First-principles data

Compound; Space group; System; Functional; Volume [Å³/atom]
Zn4Hg3S6Se; No. 160; at 1 GPa; DFT (PBEsol); 21.8